Simulation summary

Compound	Case	Theory	Remark	Post-relaxation distance from the vacant lattice site to the closest Zr [angstrom]	Post-relaxation distance from the vacant lattice site to the closest Rh [angstrom]	Post-relaxation distance from the vacant lattice site to the closest O [angstrom]	Post-relaxation distance from the vacant lattice site to the closest Hf [angstrom]
a shorted capacitor of polar (Pca21) Hf0.5Zr0.5O2 (111) between Rh(111) electrodes	6 cation planes thick, ordered alloy, fcc Rh strained to fit the film, abrupt single-domain model, polarization counted from cubic fluorite, polarized from bottom to top, with one O vacancy in the outermost layer at the bottom interface, one per 45 Å², neutral cell	r²SCAN+rVV10	not checked against measurements	2.08	1.71	2.16	2.07